| crystal | system | method | remark | isotropic Y-89 hyperfine coupling of the atom with the most spin (charge state 0) [MHz] |
|---|---|---|---|---|
| interstitial H atom in the vicinity of the a-Y₂O₃/a-SiO₂ interface | z = 2.0 Å into a-SiO₂ (z = 0 at interface 1), nearest bonded atoms 1 O at q = +1 and 1 Si at q = -1 | HSE | one site in one model; the H stays a proton, with its electrons on the stack's own atoms; this method missed its lab check | -80.4 |